DFT results

According to r2SCAN + spin-orbit coupling, p-type carriers in B4BiH3O9 in P-1 has a S (300 K, doping 1e+18 cm⁻³) of 681 μV K⁻¹, a S (300 K, doping 1e+19 cm⁻³) of 483 μV K⁻¹, a S (300 K, doping 1e+20 cm⁻³) of 284 μV K⁻¹ and a S (300 K, doping 1e+21 cm⁻³) of 91 μV K⁻¹.

According to r2SCAN + spin-orbit coupling, free carriers (electrons) in ammonium tetrafluorogallate in I4/mcm has a S (300 K, doping 1e+18 cm⁻³) of -410 μV K⁻¹, a S (300 K, doping 1e+19 cm⁻³) of -218 μV K⁻¹ and a S (300 K, doping 1e+20 cm⁻³) of -71 μV K⁻¹.

According to r2SCAN + spin-orbit coupling, p-type carriers in Rb2S4Zn3 in Ibam has a S (300 K, doping 1e+18 cm⁻³) of 706 μV K⁻¹, a S (300 K, doping 1e+19 cm⁻³) of 508 μV K⁻¹, a S (300 K, doping 1e+20 cm⁻³) of 315 μV K⁻¹ and a S (300 K, doping 1e+21 cm⁻³) of 137 μV K⁻¹.

According to r2SCAN + spin-orbit coupling, free carriers (electrons) in Mg3O6W in R-3 (remark: The electrons are so heavy that they may hop rather than move in bands, which the calculation assumes) has a S (300 K, doping 1e+18 cm⁻³) of -761 μV K⁻¹, a S (300 K, doping 1e+19 cm⁻³) of -563 μV K⁻¹, a S (300 K, doping 1e+20 cm⁻³) of -366 μV K⁻¹ and a S (300 K, doping 1e+21 cm⁻³) of -178 μV K⁻¹.

At the HSE06 + spin-orbit coupling level, free carriers (electrons) in Ca5Ge2N6 in C2/c shows a S (300 K, doping 1e+18 cm⁻³) of -344 μV K⁻¹, a S (300 K, doping 1e+19 cm⁻³) of -161 μV K⁻¹ and a S (300 K, doping 1e+20 cm⁻³) of -45 μV K⁻¹.

According to r2SCAN + spin-orbit coupling, p-type carriers in silver orthotellurate in R-3 (remark: The undoped crystal's own electrons and holes change the coefficient by 10 μV/K or more up to 10¹⁹ per cm³ at 600 K and up to 10²⁰ at 900 K, and the second set's often at heavier doping and lower temperature too. Those values, of which some even have their sign reversed, hang on the gap, and on giving electrons and holes the same relaxation time. r2SCAN usually makes a gap too narrow. HSE06 gives these bands a gap of 1.20 eV) has a S (300 K, doping 1e+18 cm⁻³) of 722 μV K⁻¹, a S (300 K, doping 1e+19 cm⁻³) of 526 μV K⁻¹, a S (300 K, doping 1e+20 cm⁻³) of 329 μV K⁻¹ and a S (300 K, doping 1e+21 cm⁻³) of 137 μV K⁻¹.

At the HSE06 + spin-orbit coupling level, p-type carriers in As4Ba3P2Sr3 in P-62m shows a S (300 K, doping 1e+18 cm⁻³) of 444 μV K⁻¹, a S (300 K, doping 1e+19 cm⁻³) of 252 μV K⁻¹, a S (300 K, doping 1e+20 cm⁻³) of 100 μV K⁻¹ and a S (300 K, doping 1e+21 cm⁻³) of 36 μV K⁻¹.

At the r2SCAN + spin-orbit coupling level, p-type carriers in Ba2GeS2Se2 in P21/m shows a S (300 K, doping 1e+18 cm⁻³) of 508 μV K⁻¹, a S (300 K, doping 1e+19 cm⁻³) of 313 μV K⁻¹, a S (300 K, doping 1e+20 cm⁻³) of 142 μV K⁻¹ and a S (300 K, doping 1e+21 cm⁻³) of 31 μV K⁻¹.